compound	space group	theory	remark	result	experiment
Mo3Mn2C	P4132	DFT-r2SCAN	-	largest atomic magnetic moment 3.42 Bohr magnetons; μ_0M_s 0.00 T; spin polarization ratio at the Fermi energy (absolute value) 0.00 %; magnetic energy difference ΔE = E_other − E_FM (lowest-energy other order) -144 meV per magnetic atom	-
YNiO3	P1	DFT-r2SCAN	-	largest atomic magnetic moment 0.88 Bohr magnetons; μ_0M_s 0.06 T; magnetic energy difference ΔE = E_other − E_FM (lowest-energy other order) -17.2 meV per magnetic atom	YNiO3 (phase not stated): ordered moment 0.7 μB (for Ni, Ni4+ site, contracted octahedra, neutron diffraction)
YV5Co3	Pmm2	DFT-r2SCAN	-	largest atomic magnetic moment 1.66 Bohr magnetons; μ_0M_s 0.07 T; spin polarization ratio at the Fermi energy (absolute value) 1 %; magnetic energy difference ΔE = E_other − E_FM (lowest-energy other order) -10 meV per magnetic atom	-
Fe2B3	P21/m	DFT-r2SCAN	the magnetic order is undecided	largest atomic magnetic moment 2.02 Bohr magnetons; μ_0M_s 0.00 T; spin polarization ratio at the Fermi energy (absolute value) 0.00 %; magnetic energy difference ΔE = E_other − E_FM (lowest-energy other order) -1 meV per magnetic atom	-
Cr2RuS5	P-1	r2SCAN+rVV10	-	largest atomic magnetic moment 2.56 Bohr magnetons; magnetic energy difference ΔE = E_other − E_FM (lowest-energy other order) -73 meV per magnetic atom	-
hexagonal FeInO3	-	DFT-r2SCAN	-	largest atomic magnetic moment 3.68 Bohr magnetons; μ_0M_s 0.00 T; magnetic energy difference ΔE = E_other − E_FM (lowest-energy other order) -272 meV per magnetic atom	-
CaCoCrVSe6	P1	DFT-r2SCAN	the magnetic order is undecided	largest atomic magnetic moment 3.18 Bohr magnetons; μ_0M_s 0.34 T; spin polarization ratio at the Fermi energy (absolute value) 100 %; magnetic energy difference ΔE = E_other − E_FM (lowest-energy other order) 1 meV per magnetic atom	-
NiSi2S5	Pnma	r2SCAN+rVV10	-	largest atomic magnetic moment 1.38 Bohr magnetons; μ_0M_s 0.00 T; magnetic energy difference ΔE = E_other − E_FM (lowest-energy other order) -63 meV per magnetic atom	-
CaMgMnN2	P-3m1	DFT-HSE06	-	largest atomic magnetic moment 3.85 Bohr magnetons; μ_0M_s 0.00 T; magnetic energy difference ΔE = E_other − E_FM (lowest-energy other order) -433 meV per magnetic atom	-
Zn3VO5	P-1	r2SCAN+U	-	largest atomic magnetic moment 0.72 Bohr magnetons; μ_0M_s 0.00 T; magnetic energy difference ΔE = E_other − E_FM (lowest-energy other order) -1 meV per magnetic atom	-
Tc2O3	R-3c	DFT-r2SCAN	the magnetic order is undecided	largest atomic magnetic moment 0.16 Bohr magnetons; μ_0M_s 0.00 T; spin polarization ratio at the Fermi energy (absolute value) 0.00 %; magnetic energy difference ΔE = E_other − E_FM (lowest-energy other order) -0.9 meV per magnetic atom	-
KFe2Ge4O11(OH)	C2/m	r2SCAN+U	-	largest atomic magnetic moment 3.98 Bohr magnetons; μ_0M_s 0.00 T; magnetic energy difference ΔE = E_other − E_FM (lowest-energy other order) -9 meV per magnetic atom	-
LiCdCo2Mn4S8	P-42m	DFT-r2SCAN	-	largest atomic magnetic moment 4.07 Bohr magnetons; μ_0M_s 0.46 T; spin polarization ratio at the Fermi energy (absolute value) 100 %; magnetic energy difference ΔE = E_other − E_FM (lowest-energy other order) -159 meV per magnetic atom	-
NiW2O7	Pnma	r2SCAN+U+rVV10	the magnetic order is undecided	largest atomic magnetic moment 1.70 Bohr magnetons; μ_0M_s 0.21 T; magnetic energy difference ΔE = E_other − E_FM (lowest-energy other order) 0.0 meV per magnetic atom	-
MnFe5	P6/mmm	DFT-r2SCAN	-	largest atomic magnetic moment 4.05 Bohr magnetons; μ_0M_s 2.49 T; spin polarization ratio at the Fermi energy (absolute value) 74 %; magnetic energy difference ΔE = E_other − E_FM (lowest-energy other order) 27 meV per magnetic atom	-
Bi2IrVTe6	Pmn21	r2SCAN+rVV10	the magnetic order is undecided	largest atomic magnetic moment 2.03 Bohr magnetons; μ_0M_s 0.08 T; spin polarization ratio at the Fermi energy (absolute value) 56 %; magnetic energy difference ΔE = E_other − E_FM (lowest-energy other order) 3 meV per magnetic atom	-
Fe2Ir4ZnAl	P4/mmm	DFT-r2SCAN	-	largest atomic magnetic moment 3.46 Bohr magnetons; μ_0M_s 0.98 T; spin polarization ratio at the Fermi energy (absolute value) 71 %; magnetic energy difference ΔE = E_other − E_FM (lowest-energy other order) 161 meV per magnetic atom	-
NiB8	P-1	DFT-r2SCAN	the magnetic order is undecided	largest atomic magnetic moment 0.28 Bohr magnetons; μ_0M_s 0.02 T; spin polarization ratio at the Fermi energy (absolute value) 4 %; magnetic energy difference ΔE = E_other − E_FM (lowest-energy other order) -1 meV per magnetic atom	-
Co2GaTaS6	P3m1	r2SCAN+rVV10	the magnetic order is undecided	largest atomic magnetic moment 0.58 Bohr magnetons; μ_0M_s 0.03 T; spin polarization ratio at the Fermi energy (absolute value) 83 %; magnetic energy difference ΔE = E_other − E_FM (lowest-energy other order) 2 meV per magnetic atom	-
Ni2TiO4	Fd-3m	r2SCAN+U	-	largest atomic magnetic moment 1.69 Bohr magnetons; μ_0M_s 0.64 T; magnetic energy difference ΔE = E_other − E_FM (lowest-energy other order) 0.7 meV per magnetic atom	-
Sc2WCoOs4B2	P2/m	DFT-r2SCAN	-	largest atomic magnetic moment 0.98 Bohr magnetons; μ_0M_s 0.00 T; spin polarization ratio at the Fermi energy (absolute value) 0.00 %; magnetic energy difference ΔE = E_other − E_FM (lowest-energy other order) -16 meV per magnetic atom	-
MnIrPt	P4mm	DFT-r2SCAN	-	largest atomic magnetic moment 3.89 Bohr magnetons; μ_0M_s 0.00 T; spin polarization ratio at the Fermi energy (absolute value) 0.00 %; magnetic energy difference ΔE = E_other − E_FM (lowest-energy other order) -191 meV per magnetic atom	-
RhSF	P2/m	DFT-r2SCAN	-	largest atomic magnetic moment 1.08 Bohr magnetons; μ_0M_s 0.00 T; spin polarization ratio at the Fermi energy (absolute value) 0.00 %; magnetic energy difference ΔE = E_other − E_FM (lowest-energy other order) -18.6 meV per magnetic atom	-
CrRu4Ga3	I4/mmm	DFT-r2SCAN	-	largest atomic magnetic moment 2.49 Bohr magnetons; μ_0M_s 0.15 T; spin polarization ratio at the Fermi energy (absolute value) 49 %; magnetic energy difference ΔE = E_other − E_FM (lowest-energy other order) 9 meV per magnetic atom	-